Nb4N5 [I4/m], C substituting for N (5-fold site), 1 in 20 by DFT (r2SCAN) => substitution energy 1.60 eV
Ti₂CrZn [P4/mmm], point defect Ta_Ti, site fraction 1/16 by PET-OMat-S (machine-learned potential) => substitution energy 0.24 eV